Computed values

At the r2SCAN level, La2Au5Zn3 in Ibam, No. 72 shows a ρλ along the worst axis of 20.5 ×10⁻¹⁶ Ω m².

According to r2SCAN, Sc4InSnN in Cmcm has a ρλ along the worst axis of 240 ×10⁻¹⁶ Ω m².